| compound | system | functional | remark | VIE [eV] | adiabatic ionization energy [eV] | AEA to a weakly bound anionic complex of fragments [eV] | vertical detachment energy of the anion (weakly bound fragments) [eV] |
|---|---|---|---|---|---|---|---|
| gaseous SiF3(OtBu) | name: (tert-butoxy)trifluorosilane | ωB97M-V//ωB97X-D3(BJ) | not checked against measurements | 11.19 | 10.13 | 0.15 | 3.20 |